| crystal | system | theory | remark | stable charge with the Fermi level at the VBM of amorphous ZrO2 [e] | stable charge with the Fermi level at the CBM of amorphous ZrO2 [e] |
|---|---|---|---|---|---|
| an O vacancy near the interface of amorphous ZrO2 on amorphous SiO2 | 0.3 Å into the amorphous ZrO2 from interface 1 | r²SCAN | one site in one model; shallow levels aren't counted; a lower structure may be missing | 2 | 0.00 |
| near-interface oxygen vacancy in a-ZrO2/a-Al2O3 | d_int = 0.9 Å (in a-Al2O3, from interface #1) | r²SCAN | one site in one model; shallow levels aren't counted; includes a wider rearrangement of the stack; a lower structure may be missing | 2 | 0.00 |